Ag₂AsCsO₄ in I-42m / DFT (r2SCAN) / atomic volume: 16.8 Å^3/atom